Calculated properties

Compound; Space group; System; Method; Remark; Result; measured
ZrSn2S6; P-31m; sheet, 1 layer; r²SCAN+D3(BJ); -; cleaving energy 0.28 J/m²; -
CaMo6Te6; P-6; neutral Mo interstitial, 26-atom cell, from the pure elements; HSE06; doubtful: it includes the strain energy of another functional's geometry; formation energy 3.18 eV; -
Cu2GaY4Zn; No. 166; Ge_Ga, site fraction 1/4; r²SCAN+SOC; -; N(E) within ~0.4 eV of E_F 0.686 states/eV per atom; -
BaLaMn2S5; No. 123; I_S (site 2 of 2), site fraction 1/20; r²SCAN; not the ground state; "spin polarization around the Fermi energy 99.07 %; cell spin magnetic moment 37 μ_B; largest on-site spin moment 4.194 μ_B"; -
Al2AsIn3Sb4; No. 5; -; PBEsol; doubtful: the gap is so narrow that the bands may be inverted; CBM effective mass 0.03 m_0; -
Zr3Ti2Ag; P4/mmm; -; EAM (force field); -; "elastic constant C44 57.84 GPa; isotropic Poisson ratio (VRH) 0.369; longitudinal acoustic velocity (polycrystalline average) 4.756 km s⁻¹; v_t (polycrystal) 2.164 km s⁻¹; Debye temperature from elastic constants 266.1 K"; -
MgY2; No. 123; Zr_Y (13-fold site), site fraction 1/16; PET-OMat-S (machine-learned potential); -; substitution energy E_sub 0.46 eV; -
BaSr2Te3; C2/c; -; HSE12s; -; theoretical band gap 2.36 eV; -
PdSrTe; No. 194; S_Te, site fraction 1/18; optB88-vdW; doubtful: it includes the strain energy of another functional's geometry; substitution energy E_sub -0.51 eV; -
CoNiCu; P4mm; (110) surface, 6.9 Å film; HISS; -; "N(E) within ~0.2 eV of E_F 0.230 states/eV per atom; spin polarization around the Fermi energy -1.78 %; largest on-site spin moment 2.298 μ_B"; -
Ba3In4Ge2; C2/m; (010) surface, 7.1 Å film; HISS; doubtful: it includes the strain energy of another functional's geometry; specific surface energy 0.70 J/m²; -
CuTa2O6; Imm2; -; SevenNet-l3i5+D3(BJ) (machine-learned potential); -; "polycrystalline shear modulus in the Voigt-Reuss-Hill approximation 71.54 GPa; modulus of elasticity (Hill average) 184.9 GPa; isotropic Poisson ratio (VRH) 0.292; longitudinal acoustic velocity (polycrystalline average) 5.570 km s⁻¹; v_t (polycrystal) 3.018 km s⁻¹; Debye temperature from elastic constants 434.9 K"; -
B2 MnPd; No. 221; -; r²SCAN; -; "N(E) within ~0.4 eV of E_F 0.473 states/eV per atom; largest on-site spin moment 4.286 μ_B"; MnPd (CuAuI type, P4/mmm): ordered moment = 4.4 μB (for Mn, 298 K, neutron diffraction)
Al5As5InSb; No. 6; neutral As_Al (site 5 of 5), supercell size: 24 atoms, reference: pure elements; optB88-vdW; -; formation energy 2.31 eV; -
Cu4ZnCdAl2Te8; Amm2; -; BLYP; doubtful: it includes the strain energy of another functional's geometry; formation energy from the elements -0.37 eV atom⁻¹; -
Ag2K3RbSb2; No. 6; neutral Vac_K (site 3 of 3), 32-atom supercell; TPSSh; doubtful; cell spin magnetic moment 1 μ_B; -
(100)-oriented Ag2Pd5Sc surface; No. 139; t_film = 6.0 Å; r²SCAN+D3(BJ); doubtful; N(E) within ~0.2 eV of E_F 0.434 states/eV per atom; -
NiO2; No. 186; sheet, 2L; r²SCAN+rVV10; -; E_vac − E_VBM 8.54 eV; -
Al4C3NTi8; No. 10; -; SCAN+rVV10; -; N(E) within ~0.4 eV of E_F 0.378 states/eV per atom; -
BaLaSb; I4/mmm; neutral La interstitial, 30-atom cell; HSE06; -; N(E) within ~0.4 eV of E_F 0.838 states/eV per atom; -
Mo2S10Ta2W; -; neutral W_Ta (site 1 of 2) in a sheet, 30-atom supercell; HSE06; -; "theoretical largest energy gap near the Fermi level 1.243 eV; theoretical E_LUMO − E_HOMO 0.000 eV"; -
InSn3; I4/mmm; (100) surface, 9.3 Å film; v2-sregTM; -; work function Φ 4.02 eV; -
O2Sr; No. 63; -; HSE06; -; "theoretical largest energy gap near the Fermi level 4.452 eV; theoretical E_LUMO − E_HOMO 4.452 eV"; -
In3Ga2As2Sb3; C2; Ge substituting for As (next to 4 In), 1 in 6; SCAN+rVV10; doubtful: it includes the strain energy of another functional's geometry; substitution energy E_sub 0.96 eV; -
(11-20)-oriented O6Os2Sr surface; No. 162; t_film = 10.6 Å; HSE06; doubtful: it includes the strain energy of another functional's geometry; specific surface energy 0.26 J/m²; -
(001)-oriented MgPtSc surface; No. 62; t_film = 16.5 Å; HSE06; -; theoretical band gap 0.00 eV; -
ZrPtGe; Pnma; (001) surface, 15.3 Å film; HSE06; -; N(E) within ~0.2 eV of E_F 0.243 states/eV per atom; -
CoFe2Ni; No. 160; -; PBEsol+DMFT; -; theoretical band gap 0.00 eV; -
PbSnSe2; R-3m; (11-20) surface, 6.4 Å film; LDA; doubtful: it includes the strain energy of another functional's geometry; specific surface energy 0.61 J/m²; -
CaO2; C2/c; -; WC; -; formation energy from the elements -2.20 eV atom⁻¹; CaO2 (I4/mmm): formation enthalpy = -661 kJ/mol, or -2.28 eV/atom (298 K)
AlLa2Si; No. 11; -; PET-MAD-S 1.6 (machine-learned potential); -; formation energy from the elements -0.65 eV atom⁻¹; -
Co3Ni4W; No. 139; neutral H_i, 32-atom supercell; PBEsol; -; "N(E) within ~0.4 eV of E_F 1.087 states/eV per atom; spin polarization around the Fermi energy -34.10 %; cell spin magnetic moment 17.24 μ_B; largest on-site spin moment 1.725 μ_B"; -